Calculated properties

Fe5Pt3Ni2 (P4/mmm); GGA-PBE; N(E) within ~0.2 eV of EF 0.676 states/eV per atom; spin polarization P close to the Fermi level -44.91 %; maximum local spin moment 2.770 Bohr magnetons
fcc copper; r²SCAN (remark: doubtful); mean magnitude of the group velocity on the Fermi surface 11.51 10⁵ m/s
In5Ga3P3Sb5 (Pm), +1.2% biaxial strain in the (100) plane; GGA-PBEsol; atomic volume 29.1 Å³ per atom
tetragonal ordered Hf0.5Ti0.5O2 (P-4m2); GW (G0W0 from LDA); theoretical minimum direct energy gap 4.045 eV